According to PET-MAD-S 1.6 (machine-learned potential), ZrW2MoS6Te2 (Imm2) (remark: doubtful: it includes the strain energy of another functional's geometry) has a mixing enthalpy with respect to Imm2 W3ZrS6Te2 and Imm2 Mo3ZrS6Te2 of 9.889 meV atom⁻¹.